| crystal | space group | case | functional | remark | result |
|---|---|---|---|---|---|
| GaAs | F-43m | Ni_i at the As core of the vacancy-type Frank partial, Burgers vector 1/3⟨111⟩, line along ⟨110⟩, fault plane (111), lowest core structure found, one defect per 16.0 Å of line | r2SCAN meta-GGA | this method missed its lab check in Si; the clean core has a lower form, which was corrected for; includes the potential of a charged line, which depends on the cell | Eb to the dislocation (Eb > 0 attractive), EF at midgap, q_core = +1, q_bulk = 0 1.15 eV; binding energy to the dislocation in charge state +1 (positive = attractive) 1.46 eV |
| SiC | P63mc | Si on C's site at the C core of the basal 90° Shockley partial, 4H polytype, Burgers vector 1/3⟨1-100⟩, line along ⟨11-20⟩, glide plane (0001), core structure: glide set, with the double-period reconstruction, one defect per 12.3 Å of line | HSE06 on r2SCAN geometries | the same calculation in r2SCAN missed its lab check in Si | binding energy to the dislocation (positive = attractive) at a Fermi level 0.49 eV above the VBM 3.55 eV; binding energy to the dislocation (positive = attractive) at a Fermi level 2.91 eV above the VBM 3.05 eV |
| Si | Fd-3m | substitutional O on the Si site at the 90° Shockley partial dislocation, Burgers vector 1/6⟨112⟩, line along ⟨110⟩, glide plane (111), core structure: glide set, with the double-period reconstruction, one defect per 15.4 Å of line | HSE06 on r2SCAN geometries | the same calculation in r2SCAN missed its lab check | binding energy to the dislocation in charge state 0 (positive = attractive) 2.15 eV |
| GaN | P63mc | Cd substituting for Ga at a c-type threading screw dislocation (TSD), Burgers vector [0001], line along [0001], lowest core structure found, one defect per 10.4 Å of line | r2SCAN meta-GGA | this method missed its lab check in Si | binding energy to the dislocation (positive = attractive) at a Fermi level 1.02 eV above the VBM 1.56 eV; binding energy to the dislocation (positive = attractive) at a Fermi level 2.25 eV above the VBM 1.33 eV |